DFT results

Q: What does LDA give for tetragonal Cl2 Cu1 F1 Rb1(100) [I4/mcm] (slab thickness = 10.9 Å)?
A: The work function φ is 6.48 eV.

Task: estimate the PBEsol result for a (100)-oriented slab of Ca2 Ge1 Ni2 (roughly 9 angstroms thick, using the ordered phase's crystallographic axes).
Answer: work function φ 2.89 eV

Q: What does PBEsol give for monoclinic As2 Mg2 Pd3(010) [C2/m] (slab thickness = 9.2 Å)?
A: The work function φ is 4.46 eV.

Q: What does LDA give for cubic Co1 Fe1(110) [Pm3̄m] (slab thickness = 9.9 Å)?
A: The work function φ is 5.24 eV.